First-principles data

DFT-r2SCAN run on Si (Fd3̄m, no. 227), undissociated screw dislocation with interstitial Ar at its core,, Burgers vector 1/2⟨110⟩, line along ⟨110⟩, core structure: glide set, reconstructed with a double period, one defect per 15.4 Å of line finished: d_min(Ar–X) in bulk, X = any neighboring atom, charge state 0 = 2.55 Å, Löwdin charge of Ar in the bulk, charge state 0 = 0.30 e, bulk defect relaxation volume (q = 0) = 25.0 Å^3